When Pb2Hg2TeSe3 (space group #42) is calculated with SCAN (remark: doubtful: the gap is so narrow that the bands may be inverted), the electron effective mass m* is 0.21 m0.
When TaIrGe (space group F-43m) (+0.8% biaxial strain in the (110) plane) is calculated with DD-PBE0, the calculated minimum direct band gap is 1.857 eV.
We ran DFT-HSE06 on NiRu2W (space group #139) and found that its electronic density of states near the Fermi level (within about 0.2 eV) is 0.770 states/eV per atom and its average Fermi velocity is 5.184 10⁵ m/s.
We ran DFT-PBEsol on AlMo2W (space group #40) and found that its atomic volume is 15 Å^3/atom.
We ran DFT-HSE06 on Pb2Ir (space group #225) and found that its atomic volume is 24 Å^3/atom.
We ran DFT-r2SCAN on AgSr2As (space group #166) and found that its E_form is -0.8 eV per atom.
When Al2ZnCu2Se5 (space group #8) is calculated with optPBE-vdW, the electron effective mass m* is 0.10 m0.
When Ba2RuAlO6 (space group Fm-3m) is calculated with DFT (LDA) (remark: not the ground state), the net magnetic moment μ is 0.2 μB per atom.